Simulation summary

DD-PBE0 on HSE06 geometries run on beta-Si₃N₄, defect pair of silicon-site aluminum and nitrogen-site carbon, charge +1, spin 1/2, on the N site with 3 Si at a mean 1.73 Å, about C1 symmetry, nucleus: Si with 3 N at 1.71 to 1.73 Å and 1 C at 1.93 Å, 1.93 Å from the atom with the most spin, the lower in isotropic coupling's size of 2 such (remark: the isotropic part lacks core polarization) finished: ²⁹Si Fermi contact term = 7.25 MHz, anisotropic HF interaction constant b for ²⁹Si (defined by A∥ = a + 2b) = -2.42 MHz
PBEsol on HSE06 geometries run on diamond cubic Si, defect pair of indium at a substitutional site and interstitial carbon, charge 0, spin 1/2, about Cs symmetry, nucleus: Si with 1 C at 1.80 Å, 3 Si at 2.33 to 2.48 Å and 1 In at 3.02 Å, 1.8 Å from the atom with the most spin (remark: sensitive to the k-mesh; rough, as it's sensitive to the k-mesh; the isotropic part lacks core polarization) finished: ²⁹Si Fermi contact term = 8.50 MHz, anisotropic HF interaction constant b for ²⁹Si (defined by A∥ = a + 2b) = -0.31 MHz
DD-PBE0 on HSE06 geometries run on zinc-blende SiC, carbon-site boron, 3C polytype, charge 0, spin 1/2, about C1 symmetry, nucleus: Si with 3 C at 1.88 to 1.91 Å and 1 B at 1.93 Å, 1.93 Å from the atom with the most spin (remark: the isotropic part lacks core polarization) finished: ²⁹Si Fermi contact term = 11.1 MHz, anisotropic HF interaction constant b for ²⁹Si (defined by A∥ = a + 2b) = -2.99 MHz
r²SCAN on HSE06 geometries run on low quartz (SiO₂), silicon-site vanadium, charge 0, spin 1/2, about C2 symmetry, nucleus: Si with 4 O at 1.61 to 1.62 Å, 3.18 Å from the atom with the most spin, mean of 2 alike (remark: the isotropic part lacks core polarization) finished: ²⁹Si Fermi contact term = -3.13 MHz, anisotropic HF interaction constant b for ²⁹Si (defined by A∥ = a + 2b) = -0.82 MHz